Computed values

Crystal	System	Theory	Remark	Quadrupole coupling C_Q of ⁶⁷Zn [MHz]	Field-gradient asymmetry η
InGaZnO4 with an amorphous structure	Zn atom (neighbours O at 1.97, 1.99, 2.01, 2.09 and 2.30 Å; nearest metal Ga at 2.95 Å; 2.18 Å from the defect) at interstitial H (charge +1; as a hydroxyl; nearest metals Zn at 2.2 Å, Zn at 2.4 Å, Zn at 2.7 Å, In at 2.7 Å and In at 2.9 Å)	LAK on r2SCAN geometries	such values missed their lab check; a learned potential made the glass	20.7	0.36